DFT results

| Formula | Space group | Theory | Result |
|---|---|---|---|
| ScRhGeH | No. 129 | r2SCAN | magnetization M 0.00 Bohr magnetons per atom |
| tetragonal rhenium disilicide | - | r2SCAN | energy width ΔE of the transparent range above the lowest plasmon resonance 0.00 eV; spectral width of the hyperbolic region 0.00 eV; chroma in the L*a*b* color space 15; CIELAB lightness 57; color coordinate a* -1; CIELAB b* -15 |